Relaxed structures from a DFT study of interstitial Pd in Zn2SnO4 (P4122)

They can include metastable forms and reference structures, such as a clean host or a free molecule. Learned potentials proposed many of the starting structures, and made any amorphous part.

A periodic cell (O64PdSn16Zn32, charge +2), relaxed in r2SCAN with forces of up to 0.17 eV/Å left:
113
Lattice="6.133 6.133 -8.6148 6.133 -6.133 -8.6148 -6.133 6.133 -8.6148" pbc="T T T"
Zn 4.796 6.135 -23.715
O 4.553 3.206 -21.687
Zn 6.202 4.729 -21.646
O 4.572 6.036 -21.55
O 7.754 3.177 -21.475
O 2.894 4.633 -19.713
O 6.332 4.601 -19.585
Sn 7.615 3.053 -19.4
O 2.936 1.584 -19.297
O 6.183 1.605 -19.316
O 9.069 1.557 -19.291
O 2.914 7.686 -19.301
Zn 4.674 5.239 -19.113
O 1.738 3.06 -17.365
O 1.547 0.092 -17.263
O 7.679 0.076 -17.28
O 7.708 2.925 -17.324
Pd 3.166 4.524 -17.273
O 4.503 6.126 -17.308
O 1.558 9.03 -17.303
O 4.589 0.079 -17.174
O 10.7 0.061 -17.171
Sn 3.076 1.405 -17.214
Zn 6.144 1.426 -17.226
Sn 9.196 1.424 -17.228
O 1.714 6.075 -17.239
Sn 3.076 7.643 -17.23
O 4.486 2.986 -17.055
Zn 7.623 4.554 -16.143
Zn 1.454 4.89 -15.599
O 9.337 1.545 -15.157
O 6.061 1.584 -15.156
O -0.015 7.633 -15.16
O 3.237 7.662 -15.165
Zn 4.788 -0.012 -15.084
O -0.06 1.605 -15.139
O 3.19 1.576 -15.134
Sn -1.498 3.056 -15.061
Sn -1.387 9.156 -15.116
O -0.044 10.688 -15.067
Sn 4.675 3.044 -14.961
O 6.016 4.577 -14.981
Zn -1.485 6.147 -15.025
O -0.2 4.599 -14.889
Zn 4.739 6.156 -14.895
O 3.211 4.605 -14.76
Zn 1.553 1.585 -13.982
Zn 7.678 1.594 -14.038
Zn 1.579 7.67 -13.964
Sn 9.147 -1.448 -13.122
O 4.585 -2.946 -13.019
Zn 6.126 -1.401 -12.952
O 4.585 -0.075 -12.996
O 7.67 -0.059 -13.001
O -1.615 3.207 -12.994
O 7.691 -2.965 -12.921
Sn 3.092 -1.456 -12.948
O 1.609 -0.066 -12.921
O 4.57 3.179 -12.906
Zn 6.132 4.739 -12.876
O -1.608 6.082 -12.93
O 1.563 3.205 -12.778
O 7.687 3.197 -12.822
Zn -0.053 4.763 -12.823
O 1.557 6.051 -12.826
O 4.583 6.073 -12.839
Sn 3.093 4.691 -12.729
Zn -1.577 1.603 -11.892
Zn 4.575 1.502 -11.823
Zn -1.56 7.731 -11.85
Sn 7.595 -3.078 -10.858
O 2.989 -1.603 -10.874
O 6.237 -1.568 -10.852
Zn 7.515 0.019 -10.93
Zn 1.502 0.001 -10.818
Sn 7.542 3.059 -10.765
O -3.23 4.542 -10.819
O 0.036 4.542 -10.776
O 6.186 4.558 -10.772
O 6.214 -4.541 -10.656
O 0.017 1.491 -10.693
O 2.919 1.544 -10.682
O 6.209 1.516 -10.683
Sn 1.39 3.023 -10.733
O 2.89 4.523 -10.722
Zn 1.321 6.133 -10.725
Zn 4.629 -1.585 -9.698
Zn -1.582 4.589 -9.676
Zn 4.579 4.554 -9.631
O 1.569 0.022 -8.678
O 1.564 2.869 -8.683
Zn 6.098 -4.754 -8.611
O 4.586 0.023 -8.552
Zn 0.041 1.335 -8.578
Zn 6.121 1.329 -8.632
Sn 3.073 1.391 -8.616
O 4.565 -3.214 -8.515
O -1.545 2.903 -8.537
O 4.574 2.869 -8.548
Zn 1.55 4.563 -7.607
Zn -4.548 4.583 -7.546
O 3.216 1.551 -6.55
O -0.071 1.51 -6.534
Sn -1.403 3.051 -6.462
O 3.246 4.534 -6.509
O 3.14 -1.596 -6.355
O -2.901 4.528 -6.409
O -0.042 4.547 -6.446
Zn 1.562 1.503 -5.405
Sn 3.039 -1.437 -4.282
O 1.543 -0.065 -4.222
Zn -1.538 1.593 -3.176
Zn 1.364 -0.003 -2.133

A periodic cell (O64PdSn16Zn32, charge +2, atomic moments summing to 1.9 μB), relaxed in r2SCAN with forces of up to 0.13 eV/Å left:
113
Lattice="6.133 6.133 -8.6148 6.133 -6.133 -8.6148 -6.133 6.133 -8.6148" pbc="T T T"
Zn 4.757 6.108 -23.761
O 6.066 4.58 -23.621
O 4.551 3.21 -21.624
Zn 6.218 4.728 -21.6
O 7.757 3.171 -21.465
O 4.569 6.014 -21.255
O 2.896 4.578 -19.482
O 6.35 4.593 -19.532
Sn 7.599 3.029 -19.389
O 6.205 1.549 -19.336
O 9.068 1.538 -19.299
O 2.908 1.568 -19.265
O 2.912 7.733 -19.287
Zn 4.785 5.559 -19.198
O 4.575 6.285 -17.353
O 7.695 0.045 -17.285
O 7.721 2.91 -17.316
O 1.647 2.983 -17.294
Pd 3.327 4.508 -17.342
O 1.648 6.163 -17.258
O 1.538 9.074 -17.302
O 4.579 0.011 -17.161
O 10.684 0.046 -17.192
O 1.523 0.061 -17.25
Sn 3.071 1.353 -17.195
Zn 6.138 1.357 -17.236
Sn 9.186 1.418 -17.229
Sn 3.056 7.683 -17.215
O 4.582 2.803 -17.076
Zn 7.65 4.566 -16.179
Zn 1.318 4.65 -15.951
O 3.241 7.668 -15.165
Zn 4.785 -0.041 -15.071
O 3.204 1.53 -15.127
O 6.109 1.512 -15.112
O 9.343 1.509 -15.133
O -0.098 1.561 -15.093
O -0.049 7.677 -15.14
Sn -1.417 9.182 -15.069
O 9.381 -1.541 -14.999
Sn -1.511 3.043 -15.05
Sn 4.734 2.981 -15.012
O 3.208 4.533 -15.033
O 6.032 4.557 -15.031
Zn 4.782 6.145 -15.013
Zn -1.469 6.157 -15.04
O -0.2 4.581 -14.92
Zn 1.557 1.544 -13.995
Zn 7.699 1.541 -13.976
Zn 1.567 7.677 -13.993
O 4.59 -2.956 -13.009
Sn 9.177 -1.465 -12.963
O 4.593 -0.082 -12.973
O 4.542 3.192 -12.984
O -1.625 3.251 -12.998
O 4.542 6.054 -12.966
Sn 3.102 -1.465 -12.925
Zn 6.135 -1.399 -12.914
O 1.62 -0.074 -12.893
O 7.706 -0.081 -12.866
Sn 3.053 4.674 -12.91
Zn 6.113 4.749 -12.913
Zn -0.052 4.8 -12.865
O 1.559 6.046 -12.895
O -1.622 6.101 -12.95
O 7.714 -2.949 -12.837
O 1.569 3.196 -12.846
O 7.683 3.201 -12.833
Zn 4.573 1.528 -11.847
Zn -1.58 1.73 -11.847
Zn -1.568 7.715 -11.809
Zn 4.566 7.675 -11.837
O 2.986 -1.622 -10.857
O 2.913 4.539 -10.85
Sn 7.54 -3.111 -10.787
O 6.205 -1.585 -10.802
Zn 1.542 -0.006 -10.791
Zn 7.467 0.01 -10.802
Sn 1.431 3.048 -10.779
Sn 7.531 3.077 -10.771
O 0.052 4.543 -10.825
O -3.236 4.557 -10.838
O 6.165 4.567 -10.818
Zn 1.385 6.111 -10.764
O 6.168 -4.582 -10.67
O 0.055 1.527 -10.722
O 2.939 1.57 -10.683
O 6.183 1.552 -10.69
Zn 4.587 -1.583 -9.668
Zn -1.563 4.575 -9.708
Zn 4.551 4.559 -9.693
O 1.581 0.063 -8.677
O 1.592 2.928 -8.707
Zn 6.097 -4.767 -8.593
Zn 0.066 1.433 -8.597
Sn 3.082 1.433 -8.61
Zn 6.119 1.375 -8.611
O 4.558 -3.228 -8.499
O 4.579 0.046 -8.543
O -1.552 2.946 -8.526
O 4.56 2.922 -8.518
Zn -4.568 4.578 -7.51
Zn 1.566 4.577 -7.548
O -0.048 1.539 -6.535
O 3.199 1.589 -6.539
Sn -1.404 3.055 -6.454
O 3.142 -1.592 -6.365
O -2.91 4.521 -6.382
O -0.023 4.538 -6.393
Zn 1.56 1.543 -5.385
Sn 3.014 -1.406 -4.298
O 1.516 -0.046 -4.236
Zn 1.352 -0.011 -2.131

A periodic cell (O64PdSn16Zn32, charge +4), relaxed in r2SCAN with forces of up to 0.23 eV/Å left:
113
Lattice="6.133 6.133 -8.6148 6.133 -6.133 -8.6148 -6.133 6.133 -8.6148" pbc="T T T"
Zn 4.752 6.096 -23.752
O 6.069 4.567 -23.619
O 4.56 3.206 -21.608
Zn 6.248 4.725 -21.611
O 7.78 3.169 -21.478
O 4.568 5.997 -21.226
O 6.382 4.574 -19.555
Sn 7.619 3.014 -19.405
O 6.208 1.535 -19.342
O 9.065 1.506 -19.31
O 2.885 1.567 -19.267
O 2.935 4.57 -19.31
O 2.882 7.704 -19.274
Zn 4.861 5.575 -19.199
Zn 6.178 1.325 -17.269
O 7.705 2.885 -17.329
O 1.758 3.096 -17.292
Pd 3.172 4.54 -17.296
O 4.473 6.115 -17.342
O 1.525 9.045 -17.293
O 10.673 0.024 -17.182
O 1.523 0.079 -17.243
O 4.598 0.056 -17.186
Sn 3.072 1.36 -17.215
Sn 9.188 1.406 -17.23
O 4.47 3.003 -17.151
O 1.759 6.052 -17.241
Sn 3.07 7.701 -17.227
Zn 7.655 4.547 -16.193
Zn 1.309 5.04 -15.625
O 6.116 1.53 -15.185
O 3.235 1.567 -15.162
O 3.234 4.59 -15.225
O -0.035 7.651 -15.166
O 3.257 7.668 -15.187
Zn 4.795 -0.035 -15.082
O 9.341 1.491 -15.133
O -0.094 1.554 -15.107
Sn -1.52 3.028 -15.052
Sn 4.762 2.999 -15.051
Sn -1.414 9.169 -15.058
O 9.39 -1.557 -14.986
O 6.039 4.566 -15.03
Zn -1.524 6.153 -15.029
Zn 4.813 6.166 -14.981
O -0.258 4.589 -14.872
Zn 1.566 1.543 -14.019
Zn 7.699 1.537 -13.991
Zn 1.584 7.712 -14.004
O 4.614 -2.959 -13.014
Sn 9.201 -1.472 -12.958
O 4.614 -0.073 -12.992
O -1.645 3.234 -12.994
O 4.514 3.2 -13.032
O 1.562 6.003 -13.013
O 4.529 6.041 -12.969
Sn 3.122 -1.464 -12.929
Zn 6.148 -1.397 -12.926
O 1.643 -0.067 -12.905
O 7.734 -0.091 -12.851
O 1.582 3.188 -12.853
Sn 3.059 4.662 -12.858
Zn 6.116 4.741 -12.911
O -1.65 6.102 -12.935
O 7.749 -2.938 -12.809
O 7.662 3.187 -12.83
Zn -0.095 4.797 -12.832
Zn 4.559 1.523 -11.857
Zn -1.621 1.724 -11.849
Zn -1.58 7.709 -11.801
Zn 4.563 7.679 -11.835
O 3.008 -1.634 -10.862
Sn 7.516 -3.117 -10.783
O 6.219 -1.572 -10.804
Zn 1.575 -0.029 -10.796
Zn 7.439 0.03 -10.836
Sn 1.409 3.015 -10.78
Sn 7.524 3.077 -10.771
O -3.242 4.544 -10.83
O 0.055 4.533 -10.828
O 2.891 4.53 -10.833
O 6.15 4.562 -10.816
Zn 1.388 6.098 -10.759
O 0.008 1.488 -10.687
O 2.933 1.562 -10.692
O 6.169 1.555 -10.676
O 6.158 -4.584 -10.638
Zn 4.598 -1.584 -9.655
Zn -1.563 4.582 -9.716
Zn 4.539 4.553 -9.681
O 1.565 0.052 -8.682
O 1.584 2.909 -8.714
O 1.577 6.153 -8.677
Zn 6.064 -4.816 -8.584
Zn 0.086 1.435 -8.582
Sn 3.068 1.424 -8.612
Zn 6.056 1.462 -8.632
O 4.562 -3.243 -8.503
O 4.59 0.059 -8.545
O -1.522 2.912 -8.542
O 4.542 2.922 -8.509
Zn 1.592 4.557 -7.554
Zn -4.567 4.583 -7.5
O -0.037 1.54 -6.545
O 3.197 1.582 -6.537
Sn -1.387 3.065 -6.455
O 3.125 -1.608 -6.369
O -2.891 4.526 -6.398
O -0.007 4.545 -6.402
Zn 1.572 1.534 -5.376
Sn 3.001 -1.419 -4.304
O 1.504 -0.051 -4.228
Zn 1.348 -0.019 -2.133

A periodic cell (O64PdSn16Zn32), relaxed in r2SCAN with forces of up to 0.18 eV/Å left:
113
Lattice="6.133 6.133 -8.6148 6.133 -6.133 -8.6148 -6.133 6.133 -8.6148" pbc="T T T"
O 6.064 4.578 -23.657
Zn 4.681 6.123 -23.634
O 4.565 3.208 -21.626
O 4.559 6.063 -21.563
O 7.691 3.203 -21.456
Zn 6.127 4.765 -21.536
Zn 4.568 7.673 -20.438
O 2.933 4.564 -19.504
Sn 7.541 3.064 -19.382
O 6.167 4.562 -19.434
O 6.192 1.545 -19.348
O 2.931 1.561 -19.305
O 9.053 1.589 -19.283
O 2.92 7.709 -19.29
Zn 4.542 4.548 -18.287
O 7.683 0.049 -17.272
O 7.613 2.907 -17.315
O 2.024 3.187 -17.35
O 1.563 6.228 -17.266
O 1.577 9.06 -17.307
O 4.58 0.049 -17.171
O 10.59 0.008 -17.173
Zn 6.132 1.37 -17.223
Sn 3.123 1.461 -17.236
Sn 9.14 1.457 -17.209
Pd 0.011 3.276 -17.218
O 4.556 6.184 -17.169
Zn -0.002 7.525 -17.224
Sn 3.076 7.578 -17.225
O 4.659 2.905 -17.128
Zn 7.713 4.551 -16.154
Zn 1.577 10.656 -16.12
Zn 1.607 4.765 -15.974
O 3.21 1.59 -15.16
O 3.201 7.707 -15.153
Zn 4.738 -0.001 -15.08
O 6.069 1.545 -15.097
O 9.326 1.56 -15.137
Sn 4.722 3.063 -15.061
Zn -1.412 6.133 -15.051
Zn 4.771 6.124 -15.059
O -0.06 7.692 -15.118
Sn -1.426 9.195 -15.07
O 3.211 -1.586 -14.997
O 9.339 -1.586 -14.994
O -0.108 1.489 -15.029
Sn -1.445 3.052 -14.999
O 6.092 4.564 -15.009
O -0.072 4.621 -14.864
O 3.252 4.582 -14.944
Zn 1.564 1.556 -13.994
Zn 7.679 1.577 -13.98
Zn 1.555 7.684 -13.983
O 4.533 -2.934 -13.005
Zn 6.143 -1.332 -12.981
O 4.535 -0.054 -12.985
O -1.602 3.19 -12.952
O 4.569 3.203 -12.987
O 4.571 6.069 -12.953
O 7.731 -2.943 -12.873
Sn 3.049 -1.443 -12.936
Sn 9.198 -1.442 -12.929
O 1.559 -0.064 -12.875
O 7.721 -0.047 -12.894
Sn -3.069 4.69 -12.897
Sn 3.081 4.69 -12.887
Zn 6.135 4.766 -12.913
O -1.589 6.082 -12.934
O 1.596 3.196 -12.822
O 7.695 3.211 -12.815
Zn -0.009 4.796 -12.849
O 1.594 6.077 -12.844
Zn 4.573 1.552 -11.845
Zn -1.555 7.706 -11.846
Zn 4.565 7.692 -11.839
O 6.198 -1.504 -10.968
O 2.88 -1.553 -10.879
Sn 7.567 -3.075 -10.825
Zn 1.356 -0.011 -10.769
Zn 7.543 0.005 -10.777
Sn 1.429 3.051 -10.764
Sn 7.556 3.064 -10.757
O -3.209 4.55 -10.833
O 2.918 4.547 -10.828
O 0.064 4.559 -10.801
O 6.198 4.578 -10.789
O 0.055 1.556 -10.699
O 2.927 1.571 -10.675
O 6.189 1.561 -10.711
Zn 1.388 6.132 -10.75
Zn 4.529 -1.377 -9.846
Zn 4.555 4.516 -9.708
Zn -1.559 4.569 -9.68
O 1.571 0.05 -8.66
O 1.571 2.927 -8.692
O -4.459 6.145 -8.659
Zn 6.13 -5.215 -8.611
O 4.563 0.094 -8.559
Zn -0.001 1.353 -8.607
Sn 3.051 1.444 -8.604
O 4.125 -2.96 -8.472
O -1.575 2.927 -8.519
O 4.554 2.922 -8.52
Zn 1.556 4.57 -7.532
O -0.058 1.556 -6.514
O 3.209 1.575 -6.539
Sn -1.431 3.052 -6.446
O -0.067 4.561 -6.411
O 3.193 -1.573 -6.324
Zn 1.563 1.542 -5.388
O 1.571 -0.071 -4.269
Zn 1.446 -0.008 -2.2
O 0.102 1.488 -2.189

A periodic cell (O64PdSn16Zn32, charge +1, atomic moments summing to 1 μB), relaxed in r2SCAN with forces of up to 0.24 eV/Å left:
113
Lattice="6.133 6.133 -8.6148 6.133 -6.133 -8.6148 -6.133 6.133 -8.6148" pbc="T T T"
O 6.063 4.592 -23.672
Zn 4.681 6.123 -23.654
O 4.566 3.221 -21.636
O 4.567 6.091 -21.596
O 7.699 3.209 -21.465
Zn 6.13 4.767 -21.542
Zn 4.564 7.674 -20.423
O 2.967 4.575 -19.518
O 6.175 4.568 -19.451
O 6.193 1.549 -19.354
Sn 7.539 3.065 -19.392
O 2.972 1.536 -19.311
O 9.057 1.593 -19.284
O 2.919 7.709 -19.287
Zn 4.575 4.556 -18.289
O 2.003 3.166 -17.378
O 7.612 2.913 -17.32
O 1.567 6.232 -17.272
O 1.58 9.056 -17.303
O 4.598 0.039 -17.158
O 10.567 0.004 -17.179
Zn -0.003 0.835 -17.224
Sn 3.149 1.445 -17.229
Zn 6.131 1.375 -17.224
Sn 9.113 1.444 -17.214
Pd -0.002 3.25 -17.22
O 4.559 6.181 -17.164
Zn -0.002 7.534 -17.223
Sn 3.087 7.583 -17.222
O 4.651 2.911 -17.123
Zn 7.687 4.56 -16.154
Zn 1.596 10.64 -16.11
Zn 1.651 4.782 -15.999
O -0.116 1.561 -15.153
O 3.207 1.593 -15.16
Zn 4.767 -0.008 -15.059
O 6.07 1.549 -15.091
O 9.291 1.535 -15.132
Sn 4.723 3.065 -15.053
Zn -1.409 6.128 -15.069
O -0.063 7.689 -15.122
O 3.21 7.71 -15.149
Sn -1.427 9.199 -15.077
O 3.227 -1.581 -14.991
O 6.08 -1.576 -14.996
O 9.335 -1.579 -15.005
Sn -1.55 3.045 -14.974
O -0.09 4.544 -14.989
O 6.087 4.569 -14.993
Zn 4.775 6.133 -15.048
O 3.258 4.585 -14.942
Zn 1.548 1.569 -14.013
Zn 1.559 7.692 -13.993
Zn 7.652 1.565 -13.942
O 4.553 -2.927 -12.984
Sn 9.207 -1.419 -12.951
O 4.555 -0.065 -12.952
O 4.563 3.211 -12.98
O -1.566 6.067 -12.972
O 7.733 -2.935 -12.877
Sn 3.049 -1.433 -12.942
Zn 6.129 -1.368 -12.921
O 1.555 -0.051 -12.898
O 7.696 -0.067 -12.856
O -1.605 3.196 -12.948
Sn -3.076 4.714 -12.877
Sn 3.08 4.7 -12.886
Zn -0.001 4.763 -12.905
Zn 6.135 4.768 -12.902
O 1.573 6.067 -12.876
O 4.576 6.081 -12.929
O 1.576 3.205 -12.844
O 7.697 3.221 -12.807
Zn -1.521 7.699 -11.886
Zn 4.569 1.561 -11.838
Sn 7.678 -3.089 -10.851
O 2.871 -1.548 -10.886
O 6.218 -1.589 -10.837
Zn 1.354 -0.001 -10.777
Zn 7.538 -0.004 -10.76
Sn 1.417 3.055 -10.775
Sn 7.556 3.066 -10.751
O -3.204 4.553 -10.822
O 0.051 4.556 -10.831
O 2.902 4.551 -10.837
O 6.2 4.592 -10.771
Zn 1.362 6.126 -10.769
O 6.246 -4.574 -10.675
O 0.051 1.555 -10.703
O 2.92 1.577 -10.679
O 6.192 1.557 -10.708
Zn 4.476 -1.353 -9.828
Zn 4.534 4.505 -9.721
Zn -1.542 4.563 -9.675
O 1.569 0.05 -8.663
O 1.563 2.929 -8.701
O 1.531 6.173 -8.67
O 4.561 0.099 -8.557
Zn -0.002 1.357 -8.608
Sn 3.042 1.451 -8.605
O -4.438 6.14 -8.648
O -1.567 2.927 -8.511
O 4.55 2.923 -8.525
O 4.127 -2.968 -8.448
Zn 1.541 4.565 -7.536
O -0.054 1.555 -6.511
O 3.211 1.576 -6.541
Sn -1.42 3.055 -6.437
O 3.161 -1.558 -6.309
Zn 1.566 1.543 -5.403
O 1.564 -0.041 -4.231
Zn -1.55 1.569 -3.201
Zn 1.452 -0.011 -2.172

A periodic cell (O64PdSn16Zn32, charge +3, atomic moments summing to 1 μB), relaxed in r2SCAN with forces of up to 0.32 eV/Å left:
113
Lattice="6.133 6.133 -8.6148 6.133 -6.133 -8.6148 -6.133 6.133 -8.6148" pbc="T T T"
Zn 4.758 6.103 -23.76
O 6.07 4.567 -23.638
O 4.555 3.203 -21.636
Zn 6.228 4.731 -21.62
O 7.764 3.172 -21.473
O 4.573 6.01 -21.291
O 6.357 4.586 -19.555
O 2.895 4.598 -19.502
Sn 7.611 3.029 -19.396
O 9.064 1.529 -19.302
O 2.907 1.568 -19.286
O 6.202 1.554 -19.326
O 2.905 7.706 -19.287
Zn 4.773 5.508 -19.228
O 4.498 6.132 -17.354
O 7.71 2.9 -17.321
O 1.761 3.076 -17.326
Pd 3.191 4.536 -17.309
O 1.538 9.04 -17.295
O 10.68 0.034 -17.192
O 1.53 0.08 -17.248
O 4.593 0.059 -17.18
Sn 3.072 1.373 -17.219
Zn 6.163 1.363 -17.244
Sn 9.189 1.413 -17.23
O 1.738 6.067 -17.243
Sn 3.073 7.675 -17.228
O 4.487 2.974 -17.1
Zn 7.641 4.548 -16.173
Zn 1.379 4.983 -15.627
O 6.093 1.547 -15.164
O 3.219 1.562 -15.151
O -0.03 7.648 -15.162
O 3.247 7.66 -15.178
Zn 4.785 -0.029 -15.08
O 9.346 1.507 -15.14
O -0.087 1.561 -15.117
Sn -1.506 3.038 -15.061
Sn -1.412 9.167 -15.076
O 9.388 -1.558 -15.02
Sn 4.726 3.018 -15.005
O 3.217 4.589 -14.975
O 6.033 4.567 -15.011
Zn -1.503 6.145 -15.032
O -0.225 4.589 -14.887
Zn 4.784 6.152 -14.95
Zn 1.562 1.552 -14.008
Zn 7.692 1.561 -14.009
Zn 1.58 7.694 -13.985
O 4.598 -2.957 -13.018
Sn 9.177 -1.465 -12.996
O 4.599 -0.076 -12.99
O -1.628 3.235 -13.002
O 4.545 3.184 -12.971
O 7.716 -2.95 -12.859
Sn 3.109 -1.464 -12.931
Zn 6.139 -1.398 -12.934
O 1.629 -0.068 -12.908
O 7.706 -0.073 -12.911
Zn 6.116 4.74 -12.894
O 1.556 6.028 -12.928
O -1.63 6.094 -12.939
O 4.55 6.054 -12.917
O 1.573 3.185 -12.828
O 7.676 3.193 -12.825
Sn 3.067 4.668 -12.849
Zn -0.072 4.787 -12.831
Zn -1.591 1.71 -11.863
Zn 4.567 1.514 -11.84
Zn -1.563 7.713 -11.817
Zn 4.57 7.692 -11.821
O 2.996 -1.622 -10.864
Zn 7.466 0.02 -10.865
Sn 7.544 -3.102 -10.815
O 6.213 -1.574 -10.821
Zn 1.543 -0.018 -10.798
Sn 1.414 3.027 -10.765
Sn 7.536 3.067 -10.767
O -3.234 4.544 -10.833
O 0.049 4.536 -10.81
O 2.897 4.53 -10.815
O 6.17 4.558 -10.798
Zn 1.377 6.107 -10.752
O 0.023 1.499 -10.692
O 6.188 1.539 -10.677
O 2.93 1.555 -10.683
O 6.179 -4.57 -10.65
Zn 4.602 -1.584 -9.669
Zn 4.549 4.547 -9.679
Zn -1.566 4.586 -9.703
O 1.57 0.045 -8.675
O 1.578 2.898 -8.703
O 1.566 6.17 -8.669
Zn 6.076 -4.797 -8.599
Zn 0.062 1.397 -8.585
Sn 3.073 1.419 -8.609
Zn 6.08 1.418 -8.631
O 4.566 -3.236 -8.509
O 4.588 0.048 -8.546
O -1.535 2.913 -8.541
O 4.556 2.907 -8.52
Zn 1.578 4.557 -7.565
Zn -4.564 4.581 -7.515
O -0.053 1.525 -6.544
O 3.203 1.57 -6.537
Sn -1.398 3.055 -6.459
O 3.135 -1.605 -6.367
O -2.9 4.523 -6.398
O -0.025 4.543 -6.417
Zn 1.563 1.527 -5.386
Sn 3.014 -1.421 -4.302
O 1.516 -0.056 -4.229
Zn 1.359 -0.014 -2.132

A periodic cell (O64PdSn16Zn32, charge +4), relaxed in r2SCAN with forces of up to 0.19 eV/Å left:
113
Lattice="6.133 6.133 -8.6148 6.133 -6.133 -8.6148 -6.133 6.133 -8.6148" pbc="T T T"
Zn 4.721 6.135 -23.699
Zn 6.154 4.832 -21.642
O 4.554 6.06 -21.587
O 4.581 3.259 -21.421
O 7.678 3.268 -21.429
Zn 4.549 7.673 -20.431
O 6.078 1.73 -19.458
O 3.02 4.432 -19.466
Pd 4.522 3.082 -19.384
Sn 7.697 3.078 -19.388
O 9.047 1.533 -19.328
O 3.022 1.73 -19.314
O 6.084 4.432 -19.297
O 2.877 7.713 -19.295
Zn 5.449 4.805 -17.466
O 1.544 2.897 -17.337
O 4.57 2.9 -17.347
O 7.686 2.888 -17.346
O 1.516 6.232 -17.276
O 1.476 9.047 -17.302
O 10.673 0.029 -17.173
O 4.55 0.095 -17.193
Zn 6.15 1.321 -17.16
Sn 2.996 1.389 -17.219
Sn 9.194 1.404 -17.231
Sn 3.013 7.631 -17.223
O 4.569 6.387 -17.078
Zn 1.536 4.567 -16.208
Zn 1.531 10.696 -16.176
O 5.961 4.572 -15.429
O -0.073 1.523 -15.152
O 9.298 1.543 -15.169
O 3.182 1.622 -15.189
O 3.195 7.779 -15.155
Zn 4.729 0.024 -15.083
O 6.032 1.613 -15.138
Sn -1.448 3.019 -15.079
O -0.059 4.505 -15.058
Zn -1.38 6.045 -15.145
Sn -1.489 9.204 -15.133
O 3.164 -1.52 -14.997
O 6.061 -1.503 -15.018
Sn 4.642 3.077 -15.034
O 3.174 4.563 -15.018
Zn 4.751 6.245 -15.015
O -0.104 10.674 -15.036
O -0.176 7.714 -14.72
Zn 1.515 1.581 -14.012
Zn 7.662 1.589 -13.992
Zn 1.682 7.747 -13.993
O -1.565 5.901 -13.081
O 4.522 -2.882 -13.007
O 4.543 -0.009 -12.994
O -1.641 3.14 -13.018
O 4.558 3.274 -13.012
Zn -0.028 4.594 -12.955
Sn 3.014 4.732 -12.953
O 4.54 6.085 -13.008
Sn 3.061 -1.381 -12.935
Sn 9.136 -1.369 -12.945
Zn 6.102 -1.337 -12.928
O 1.567 3.21 -12.851
O 7.609 3.238 -12.864
O 7.681 -2.876 -12.836
O 1.537 -0.031 -12.842
O 7.668 -0.013 -12.822
Zn 6.067 4.768 -12.831
O 1.496 6.124 -12.831
Zn -0.688 7.478 -12.679
Zn 4.544 1.597 -11.863
O -3.26 4.573 -10.87
O 2.919 4.554 -10.879
Sn 7.485 -3.055 -10.779
O 2.917 -1.512 -10.84
O 6.192 -1.513 -10.811
Zn 1.423 0.079 -10.805
Zn 7.461 0.062 -10.759
O 6.148 1.59 -10.752
Sn 1.424 3.071 -10.775
Sn 7.532 3.076 -10.776
O 0.057 4.585 -10.842
O 6.145 4.559 -10.798
O 6.189 -4.595 -10.747
O 0.054 1.565 -10.71
O 2.918 1.591 -10.676
Zn 1.44 6.063 -10.74
Zn 4.586 -1.554 -9.666
Zn -1.587 4.621 -9.74
Zn 4.541 4.553 -9.686
O 1.494 0.025 -8.712
Zn 6.069 1.377 -8.721
O 1.57 2.941 -8.701
O -4.606 6.165 -8.734
O 1.539 6.182 -8.705
Zn 6.096 -4.77 -8.63
O 4.522 -3.224 -8.55
Sn 3.01 1.417 -8.605
Zn -0.026 1.561 -8.601
O 4.54 0.069 -8.542
O 4.559 2.872 -8.54
O -1.64 3.017 -8.539
Zn 1.686 -1.596 -7.55
Zn 1.52 4.567 -7.539
O 3.176 1.584 -6.538
O -0.061 1.65 -6.495
Sn -1.452 3.135 -6.479
O 3.201 -1.624 -6.393
O 3.188 4.527 -6.36
Zn 1.536 1.586 -5.35
Sn 3.01 -1.477 -4.326
O 1.514 -0.078 -4.276
Zn -1.55 1.582 -3.278
Zn 1.319 -0.041 -2.184
